Simulation summary

At the DFT-r2SCAN level, hexagonal magnesium boron nitride shows a percent change in lattice parameter a per 1% change in volume of 0.36 and a % change in c per 1% change in cell volume of 0.27. According to DFT-r2SCAN, TiSn2O4 [P42/mbc] has a percent change in lattice parameter a per 1% change in volume of 0.38 and a % change in c per 1% change in cell volume of 0.24. At the DFT-r2SCAN level, Bi2ZrO5 [Pnma] shows a percent change in lattice parameter a per 1% change in volume of 0.25, a Δb/b (%) per 1% ΔV/V of 0.21 and a % change in c per 1% change in cell volume of 0.54. At the r2SCAN+rVV10 level, Al2Te5 [C2/m] shows a percent change in lattice parameter a per 1% change in volume of 0.54, a Δb/b (%) per 1% ΔV/V of 0.10 and a % change in c per 1% change in cell volume of 0.51.